Computed values

Within DFT-HSE06, Ga4C2SSe in #82 (lattice parameters set to Al4C2SSe values) is found to have a computed band gap of 2.2 eV.